Simulation summary

## Cs2 F6 In1 Li1 (P-3m1)
r²SCAN+D3(BJ) results
low-frequency dielectric constant: 8

## Co3 Fe2 Si1 (P-3m1)
PBEsol results
magnetic moment: 1.6 μB per atom

## Ag2 B2 Se1 Te3 (C2), +3% biaxial strain in the (001) plane
MVS results
theoretical bandgap energy: 1.7 eV

## Cu6 Sb1 Sn1 (Fm-3m)
LDA results
near-Fermi-level density of states (DOS, window half-width ≈ 0.2 eV): 0.276 states/eV per atom

## In2 S2 Se1 (Immm)
optB88-vdW results
remark: doubtful: the gap is so narrow that the bands may be inverted
electron effective mass: 0.07 mₑ

## Sb2 Sn1 Sr1 Zn1 (Cmc21), on the lattice of BaSnZnSb2
optB88-vdW results
near-Fermi-level density of states (DOS, window half-width ≈ 0.2 eV): 0.136 states/eV per atom

## Pt3Sb (P63/mmc), on the lattice of Rh3Sb
WC results
near-Fermi-level density of states (DOS, window half-width ≈ 0.2 eV): 0.610 states/eV per atom

## Mg1 Se4 Zn3 (P-43m)
HSE06 results
remark: without LO-TO splitting
top zone-centre optical mode: 298 cm^-1